At the DD-r²SCANH with spin-orbit coupling level, C36 Ge1 Si35 in P3m1, #156 shows a computed band gap Eg of 2.66 eV. At the HSE06 level, Ge1 O5 Sr3 in P4/ncc, #130 shows a computed band gap Eg of 4.63 eV. According to r2SCAN, C8 Cu1 W7 in Fm-3m, #225 (non-spin-polarized) has a computed band gap Eg of 0.00 eV. According to HSE06, Ca4 O12 Sn3 Ti1 in R-3, #148 has a computed band gap Eg of 4.97 eV. According to HSE06, PbSnTe2 in P4/m has a computed band gap Eg of 0.86 eV. According to r²SCANh, In14 La16 O48 Ru1 Sn1 in P1, #1 has a computed band gap Eg of 2.01 eV. At the r2SCAN level, Co1 In6 Ir1 in Cmmm, #65 shows a computed band gap Eg of 0.00 eV. According to r2SCAN, Ac3 N11 Si6 in Pmmn, #59 has a computed band gap Eg of 3.39 eV. According to r2SCAN, Co3 Ir1 O12 Sr4 in Im-3m, #229 has a computed band gap Eg of 0.00 eV. According to HSE06, Tl2ZnO2 in Ibam has a computed band gap Eg of 1.07 eV. According to r2SCAN, La3 Mg3 Ni2 Rh1 in P-62m, #189 has a computed band gap Eg of 0.00 eV. According to HSE06, OsSbP in P21/c has a computed band gap Eg of 0.96 eV. At the r²SCAN+rVV10 level, NaSc18S21 in P-62m shows a computed band gap Eg of 0.00 eV. According to HSE06, In1 Mg4 Sb1 Te4 in Imm2, #44 has a computed band gap Eg of 2.17 eV. At the r2SCAN level, N30 Pd8 Zr33 in P-1, #2 shows a computed band gap Eg of 0.00 eV. According to r²SCAN+U+rVV10, Cu1 O5 Si2 in P21/c, #14 has a computed band gap Eg of 2.64 eV.